Calculations on ordered Hg0.25Zn0.75S (Pmn2_1) with r2SCAN shifted to the HSE06 gap yield a n(0) of 2.39, an optical permittivity ε_opt of 5.73, an index of refraction n for 589 nm light of 2.55, a birefringence in the long-wavelength limit of 0.030, a Δn at 589 nm of 0.034 and a direct absorption edge (α = 1 μm⁻¹) of 2.47 eV.